Simulation summary

HgZnSTe (R3m), Al substituting for Hg, 1 in 7 by PBE → theoretical HOMO-LUMO energy gap ΔE_HL 0.000 eV